| Formula | Symmetry | Theory | Remark | Result |
|---|---|---|---|---|
| YLuPSbO8 | I-4m2 | DFT (PBEsol) | - | hole conductivity effective mass (directional harmonic mean) 4.447 m_0; shear modulus (VRH average) 51.78 GPa; VRH Young's modulus 138.4 GPa; c11 235.7 GPa; c12 60.27 GPa |
| NaLi2As | R3m | DFT-LDA | doubtful: the gap is so narrow that the bands may be inverted | hole conductivity effective mass (directional harmonic mean) 0.223 m_0 |
| NaTlS | P3m1 | DFT (PBEsol) | - | hole conductivity effective mass (directional harmonic mean) 0.768 m_0; shear modulus (VRH average) 8.18 GPa; VRH Young's modulus 21.32 GPa; c11 34.10 GPa; c12 12.16 GPa |
| MgHg2Zn2S5 | R3m | DFT (PBEsol) | - | hole conductivity effective mass (directional harmonic mean) 0.284 m_0; shear modulus (VRH average) 20.42 GPa; VRH Young's modulus 55.44 GPa; c11 89.82 GPa; c12 50.59 GPa |